With one-shot HSE06 on r2SCAN+rVV10 orbitals and geometries, we obtain for a free-standing Hf0.5Zr0.5O2 slab (parent phase: polar orthorhombic Pca21, orientation: (111), cation layers: 5) (polar axis c, Hf and Zr in alternate planes, with 1 H2O taken up on each face and 1 × (H⁺ taken off on the positive face and H⁺ added on the negative face) per 45 Å² cell) (remark: not checked against measurements; sensitive to the arrangement of H) an ionisation potential shift relative to the clean slab (measured from the bulk valence band maximum, averaged over the two faces) of -0.68 eV.